{"formula": "Te", "sg": "Pm-3m", "xc": "PBE+D3(BJ)", "density of states within about 0.2 eV of the Fermi energy [states/eV per atom]": 0.531, "average Fermi velocity [10⁵ m/s]": 16.04}
{"formula": "romarchite (tin(II) oxide)", "case": "substitutional N impurity at the O site (N_O), substituted fraction x = 1/16", "xc": "DFT (LDA)", "density of states within about 0.4 eV of the Fermi energy [states/eV per atom]": 0.098}
{"formula": "hafnium germanate (001)", "sg": "I41/a, tetragonal", "case": "10.6 Å thick film", "xc": "DFT (PBE)", "⟨dNN⟩ [Å]": 1.858, "film thickness measured between the outermost atomic centers [Å]": 9.790, "minimum nearest-neighbour distance [Å]": 1.803}
{"formula": "ordered CdS0.2Te0.8 (11-20)", "sg": "R3m, rhombohedral", "case": "4.6 Å thick film", "xc": "DFT (r2SCAN)", "calculated minimum vertical band gap [eV]": 2.350}
{"formula": "NaCu2", "sg": "Fd-3m, cubic", "case": "substitutional Zr impurity at the Na site (Zr_Na), substituted fraction x = 1/8", "xc": "DFT (r2SCAN)", "a-axis lattice constant [Å]": 7.135, "doped-site bond distance d_avg, averaged over the 16 nearest neighbours [Å]": 2.960, "per-atom volume change ΔV/V0 [%]": -0.309}
{"formula": "Hf3NbC4", "sg": "R-3m, rhombohedral", "xc": "DFT (PBE)", "density of states within about 0.2 eV of the Fermi energy [states/eV per atom]": 0.250}
{"formula": "β-trigermanium tetranitride (0001)", "sg": "P63/m, hexagonal", "case": "6.2 Å thick film", "xc": "PBE+D3(BJ)", "ionization potential (IP) [eV]": 6.21}
{"formula": "hcp scandium (0001)", "sg": "P63/mmc, hexagonal", "case": "5.1 Å thick film", "xc": "DFT (PBE)", "density of states within about 0.2 eV of the Fermi energy [states/eV per atom]": 2.784}
{"formula": "cotunnite (PbCl2)", "sg": "Pnma", "case": "(010) surface, 6.7 Å film", "xc": "WC", "CBM depth below vacuum [eV]": 4.65}
{"formula": "ordered Hf0.25Zr0.75O2", "sg": "Pmm2, orthorhombic", "case": "neutral O-site vacancy (V_O) (site 6 of 6), 24-atom supercell", "xc": "DFT (PBEsol)", "maximum host-atom displacement Δr_max [Å]": 0.093}
{"formula": "magnesium titanium trioxide (001)", "sg": "C2/m, monoclinic", "case": "5.9 Å thick film", "xc": "DFT (PBE)", "CBM depth below vacuum [eV]": 3.24}
{"formula": "fluorite-type nickel disilicide", "case": "substitutional Mn impurity at the Ni site (Mn_Ni), substituted fraction x = 1/8", "xc": "DFT (LDA)", "substitution energy [eV]": -0.20}
{"formula": "BaNbS3", "sg": "P63/mmc, hexagonal", "xc": "MACE-MPA-0 (machine-learned potential)", "atomic volume [Å³/atom]": 23.6}
{"formula": "Pb2HfTiO6", "sg": "R3m, rhombohedral", "xc": "DFT (PBEsol)", "hole conductivity effective mass (directional harmonic mean) [m_0]": 0.645}
{"formula": "ordered Sn0.125Si0.25Ge0.625", "sg": "P-42m, tetragonal", "xc": "DFT (PBE)", "density of states within about 0.4 eV of the Fermi energy [states/eV per atom]": 0.048, "energy relative to the composition-weighted average of Si3Ge5 and Sn3Ge5 in their P-43m forms [meV atom⁻¹]": 28.89}
{"formula": "zinc-blende HfC", "sg": "F-43m", "case": "(110) surface, 3.6 Å film", "xc": "DFT (LDA)", "remark": "doubtful: it includes the strain energy of another functional's geometry", "surface energy σ [J/m^2]": 2.18, "expt.": "HfC (phase not stated): mean surface energy = 2.13 J/m² (1723 K, multiphase equilibrium)"}
{"formula": "PbBi", "case": "(110) surface slab, ~12 Å slab cut parallel to {100} of the cubic parent structure, with Ga occupying the outermost Pb sites", "xc": "DFT (PBE)", "calculated VBM–CBM gap [eV]": 0.00}
{"formula": "SnGeSb4Te8", "sg": "P2/m", "xc": "rev-vdW-DF2", "ΔEf [eV/atom]": -0.15}
{"formula": "CaFeOS", "sg": "P63mc, hexagonal", "xc": "r2SCAN+rVV10", "remark": "not the ground state", "density of states within about 0.4 eV of the Fermi energy [states/eV per atom]": 0.486, "near-EF spin polarization [%]": -99.96, "max. atomic spin moment ms [Bohr magnetons]": 3.111}
{"formula": "MgCd2SeTe2 (010)", "sg": "Cm, monoclinic", "case": "6.7 Å thick film", "xc": "HSE06@PBE", "ionization potential (IP) [eV]": 6.04}
{"formula": "elemental lithium", "sg": "Im-3m, cubic", "case": "neutral interstitial C atom (C_i), 54-atom supercell, elemental reference states", "xc": "DFT (r2SCAN)", "remark": "doubtful: it includes the strain energy of another functional's geometry", "formation enthalpy [eV]": 1.59}
{"formula": "WC-type NbN", "sg": "P-6m2", "case": "(11-20) surface, 10.3 Å film", "xc": "SevenNet-0 (machine-learned potential)", "surface energy σ [J/m^2]": 2.09}
{"formula": "low-temperature LaIr2Si2 (100)", "case": "8.3 Å thick film", "xc": "PET-OMat-S (machine-learned potential)", "surface energy σ [J/m^2]": 1.55}
{"formula": "ordered Si1.5Ge0.5C (100)", "sg": "C2, monoclinic", "case": "5.0 Å thick film", "xc": "HSE06@PBE", "ionization potential (IP) [eV]": 4.45}
{"formula": "ordered AlP0.8As0.2 (100)", "sg": "I-4, tetragonal", "case": "17.4 Å thick film", "xc": "HSE06@PBE", "CBM depth below vacuum [eV]": 4.42}
{"formula": "WMoS3Se", "sg": "P3m1, trigonal", "case": "substitutional Sb impurity at the Mo site (Sb_Mo), substituted fraction x = 1/4", "xc": "PBE+D3(BJ)", "substitution energy [eV]": 5.35}
{"formula": "chalcopyrite silver selenogallate", "sg": "I-42d, tetragonal", "case": "substitutional S impurity at the Se site (S_Se), substituted fraction x = 1/20", "xc": "DFT (r2SCAN)", "a-axis lattice constant [Å]": 6.002, "lattice parameter c [Å]": 10.96, "doped-site bond distance d_avg, averaged over the 4 nearest neighbours [Å]": 2.425, "per-atom volume change ΔV/V0 [%]": -0.761}
{"formula": "cubic BaF2", "sg": "Fm-3m", "case": "(111) surface, 7.2 Å film", "xc": "PET-MAD-S 1.6 (machine-learned potential)", "surface energy σ [J/m^2]": 0.37, "expt.": "surface energy = 0.28 J/m² (single crystal, (111) face, low temperature, cleavage)"}
{"formula": "β-tritin tetranitride", "sg": "P63/m, hexagonal", "xc": "LAK", "remark": "doubtful", "hole conductivity effective mass (directional harmonic mean) [m_0]": 2.567}
{"formula": "dibismuth tritelluride", "sg": "R-3m, rhombohedral", "case": "atomically thin sheet, layer number N = 1", "xc": "r2SCAN+D3(BJ)", "remark": "doubtful: it includes the strain energy of another functional's geometry", "cleavage energy [J/m^2]": 0.28}
{"formula": "CrGe2SeS2", "sg": "Immm", "xc": "DFT (LDA)", "density of states within about 0.4 eV of the Fermi energy [states/eV per atom]": 0.270, "near-EF spin polarization [%]": 88.95, "max. atomic spin moment ms [Bohr magnetons]": 3.884}
{"formula": "Pd2Au3Ag (100)", "sg": "C2/m, monoclinic", "case": "11.6 Å thick film", "xc": "r2SCAN+rVV10", "remark": "doubtful", "density of states within about 0.2 eV of the Fermi energy [states/eV per atom]": 0.393}